r2SCAN+rVV10 shifted to the HSE06 gap run on RbPbTmCl6 (P312) finished: static index of refraction (electronic only) = 1.74, high-frequency relative permittivity = 3.03, n at 589 nm = 1.78, long-wavelength birefringence = 0.046, Δn(589 nm) = 0.052, Abbe coefficient = 30
r2SCAN+rVV10 run on Mn2Se3 (R-3m) finished: mean atoms-in-molecules (AIM) charge on Mn = 1.16 e, mean atoms-in-molecules (AIM) charge on Se = -0.77 e
r2SCAN meta-GGA run on La2Ni4Ge3Sb (P4mm) finished: L* = 71, CIELAB a* = 2, color parameter b* = 6, C* = 6
r2SCAN meta-GGA run on Co4Pt (Imma) finished: calculated band gap = 0.0 eV
r2SCAN meta-GGA run on MgTiCu4Al2 (P4/mmm) finished: partial DOS of Ti 3d states at E_F per eV and Ti atom = 0.96, partial DOS of Cu 3d states at E_F per eV and Cu atom = 0.066, partial DOS of Al 3p states at E_F per eV and Al atom = 0.21
r2SCAN meta-GGA run on Mg2Ag9Sn (P4/mmm) finished: ΔE_f = -0.1 eV/atom
r2SCAN meta-GGA run on YLF (I4_1/a) finished: mean atoms-in-molecules (AIM) charge on Li = 0.92 e, mean atoms-in-molecules (AIM) charge on Y = 2.41 e, mean atoms-in-molecules (AIM) charge on F = -0.83 e
r2SCAN meta-GGA run on Sc11Mg9Pt4 (Cmmm) finished: g(E_F) = 0.91 per eV per atom
r2SCAN meta-GGA run on CaRh6Sb4 (P-6m2) finished: 400–700 nm absorption cross section per volume of a sphere in water in the small-particle limit = 15 μm²/μm³, 700–1350 nm absorption cross section per volume of a sphere in water in the small-particle limit = 5.1 μm²/μm³
HSE06 hybrid DFT run on Ni6OF11 (P1) finished: maximum magnitude of the atomic-sphere moment μ(Ni) = 1.80 μ_B, maximum magnitude of the atomic-sphere moment μ(O) = 0.81 μ_B
HSE06 hybrid DFT run on CaLaBiTe (R3m) finished: calculated band gap = 0.6 eV
r2SCAN meta-GGA run on NiCuSn4 (P4/mmm) finished: g(E_F) = 0.36 per eV per atom
r2SCAN+rVV10 run on Cs2TlIrBr6 (Fm-3m), 193Ir nuclear gamma resonance (NGR) spectrum finished: chemical isomer shift of Ir relative to iridium metal = -2.02 mm/s, Ir quadrupole splitting = 0.00 mm/s
r2SCAN meta-GGA run on Fe4Ni15Pt (P4/mmm) finished: bulk resistivity times mean free path along the axis where the product is largest = 12.8 ×10⁻¹⁶ Ω m², current spin polarization = 72 %
r2SCAN meta-GGA run on Cs2PuB2O7 (C2/c) finished: DOS effective mass m_d* of the conduction band = 9.7 m_0, N_c at 300 K = 7.6e+20 cm^-3, energy distance to the next-lowest conduction band with the same spin orientation = 0.00 eV, spin splitting between the conduction band edges = 0.45 eV, hole mass = 6.1 m_0, hole density-of-states effective mass = 5.2 m_0
r2SCAN+U run on Sr2Mn2O5 (Ima2) finished: magnetic moment = 0.4 Bohr magnetons per atom
r2SCAN meta-GGA run on Hf2BiSb (P4mm) finished: plasma energy = 4.32 eV, square root of the mean-square Fermi velocity = 5.61 ×10⁵ m/s, figure of merit ρ_0λ = 15.6 ×10⁻¹⁶ Ω m², min. plasma freq. = 3.72 eV, ħω_p (max) = 4.59 eV, resistivity × MFP along the best axis = 14.5 ×10⁻¹⁶ Ω m²
r2SCAN+rVV10 run on Rb3Mn2Se4 (C2/c) finished: magnetic moment = 0.0 Bohr magnetons per atom
HSE06 hybrid DFT run on SrHgBe2F8 (C2/m) finished: calculated band gap = 5.6 eV
r2SCAN meta-GGA run on RuGa2 (Fddd) finished: number of electrons in occupied 4d states per Ru atom = 7.5, occupied Ru 4d band center relative to the valence band maximum = -2.64 eV, number of electrons in occupied 4s states per Ga atom = 1.0, occupied Ga 4s band center relative to the valence band maximum = -7.26 eV, number of electrons in occupied 4p states per Ga atom = 2.0, occupied Ga 4p band center relative to the valence band maximum = -4.62 eV
r2SCAN meta-GGA run on Y2Ir3CuGa4 (P-4m2) finished: partial DOS of Y 4d states at E_F per eV and Y atom = 0.61, partial DOS of Ir 5d states at E_F per eV and Ir atom = 0.54, partial DOS of Cu 3d states at E_F per eV and Cu atom = 0.16, partial DOS of Ga 4s states at E_F per eV and Ga atom = 0.055, partial DOS of Ga 4p states at E_F per eV and Ga atom = 0.41
r2SCAN meta-GGA run on CaRh6GeAs3 (P-6m2) finished: V/N = 15 Å³ per atom
r2SCAN+rVV10 run on LaYTe2 (R3m) finished: reflection dip wavelength λ_dip = 460 nm, R at the reflectance dip = 16 %
r2SCAN+rVV10 run on cubic perovskite potassium calcium chloride finished: V/N = 30 Å³ per atom